First-principles data

crystal & symmetry & case & method & result \\
\hline
PdSO4 & C2/c & at 600 K & r2SCAN meta-GGA & median group velocity of heat-carrying phonons along the direction of lowest thermal conductivity 1.6 km/s; median phonon scattering time for heat-carrying modes in the direction of poorest heat conduction 5.5 ps \\
Tb$_3$ONSe$_2$ & C2/m, No. 12 & at a temperature of 300 K & r2SCAN meta-GGA & median phonon group velocity (heat-carrying modes, κ$_{max}$ direction) 1.4 km/s; median lifetime of phonons carrying heat along the best-conducting direction 12 ps \\
IrO2 & P42/mnm & at 600 K & r2SCAN meta-GGA & median group velocity of heat-carrying phonons along the direction of lowest thermal conductivity 2.6 km/s; median phonon scattering time for heat-carrying modes in the direction of poorest heat conduction 21 ps \\
MoSeS & P-3m1 & at 300 K & r2SCAN+rVV10 & median phonon group velocity (heat-carrying modes, κ$_{max}$ direction) 2.9 km/s; median lifetime of phonons carrying heat along the best-conducting direction 30 ps \\
scandium thiophosphate (ScPS$_4$) & P$\bar{1}$, No. 2 & at a temperature of 600 K & r2SCAN+rVV10 & median phonon group velocity (heat-carrying modes, κ$_{max}$ direction) 2.5 km/s; median lifetime of phonons carrying heat along the best-conducting direction 5.1 ps \\
La5O2NS4 & C2/m & at 300 K & r2SCAN meta-GGA & median phonon group velocity (heat-carrying modes, κ$_{max}$ direction) 1.8 km/s; median lifetime of phonons carrying heat along the best-conducting direction 10 ps \\
BiInSeS2 & P21/m & at 300 K & r2SCAN+rVV10 & median phonon group velocity (heat-carrying modes, κ$_{max}$ direction) 1.2 km/s; median lifetime of phonons carrying heat along the best-conducting direction 6.0 ps \\